Compound	Space group	Method	Result
CrCu₃F₈	C2, monoclinic	r2SCAN+U	shortest Cr–F bond length 1.89 angstrom; shortest Cu–F bond length 1.91 angstrom
AgCu₂F₈In	I4̄, tetragonal	r²SCAN	net spin moment 0.17 μ_B/atom
I₆Sc₂Tl	C2/m, monoclinic	r2SCAN+rVV10 shifted to the HSE06 gap	theoretical E_onset − E_g 0.19 eV; photon energy hν at the 10 per micron onset of direct absorption 1.48 eV; coefficient of direct absorption for 589 nm light 0.21 per μm; maximum theoretical PV efficiency for a 0.5-micrometer-thick absorber (direct absorption only) 23.8 %
CrI₆V	C2/c, monoclinic	r2SCAN+U+rVV10	energy above hull (E_hull) 3 meV/atom; density ρ 5.14 g/cm3; heat of formation with spin-orbit effects included -0.559 eV atom⁻¹
GeNiO₆Sc₂	R3, rhombohedral	r2SCAN+U shifted to the HSE06 gap	long-wavelength refractive index 2.00; electronic part of the relative permittivity (ε_el) 3.99; real part of the complex refractive index at 589 nm 2.03; long-wavelength birefringence 0.041; birefringence Δn at 589 nm 0.042; Abbe value 40
CaWF5	C2/c	r2SCAN+U	average on-site plus induced spin moment μ_s per W 3 μ_B
ordered Ag₂Te₀.₅Se₀.₅	C2/c, monoclinic	r²SCAN	Ag 4d contribution to N(E_F) in states per eV per Ag atom 0.009; Te 5s contribution to N(E_F) in states per eV per Te atom 0.002; Te 5p contribution to N(E_F) in states per eV per Te atom 0.066; Se 4p contribution to N(E_F) in states per eV per Se atom 0.032
Y3Rh9Ga3Si2	P-62m	r²SCAN	per-atom electron population of the occupied Ga(4p) states 2.2; E_F-referenced center of mass of the occupied Ga 4p partial DOS -3.25 eV; per-atom electron population of the occupied Si(3p) states 2.6; E_F-referenced center of mass of the occupied Si 3p partial DOS -4.43 eV
AsCa₂H	P4/nmm, tetragonal	r²SCAN	electron effective mass 0.60 m_0
ClCs₂I₅Th	I4mm, tetragonal	r2SCAN+rVV10	density ρ 4.74 g/cm3
BaCrLi₃N₃	R3̄, rhombohedral	r²SCAN	shortest Cr–N bond length 1.76 angstrom; shortest Li–N bond length 2.08 angstrom; shortest Ba–N bond length 2.76 angstrom
MoNiNpO₆	P3̄1c, trigonal	r2SCAN+U	net magnetization 0.11 T
MoTi₂V	F4̄3m, cubic	r²SCAN	per-atom electron population of the occupied Ti(3d) states 2.9; E_F-referenced center of mass of the occupied Ti 3d partial DOS -1.45 eV; per-atom electron population of the occupied V(3d) states 3.9; E_F-referenced center of mass of the occupied V 3d partial DOS -1.56 eV; per-atom electron population of the occupied Mo(4d) states 5.5; E_F-referenced center of mass of the occupied Mo 4d partial DOS -1.85 eV
Ca₂Cu₂Pt	Immm, orthorhombic	r²SCAN	reflectance dip wavelength 560 nm; reflectivity at the bottom of the spectral dip 44 %
Ce₂O₉SiTi₂	C2/m, monoclinic	r2SCAN+U	net spin moment 0.00 μ_B/atom
Na3Ca3ReO8	R-3m	r²SCAN	band gap E_g neglecting spin-orbit coupling (r2SCAN) 1.81 eV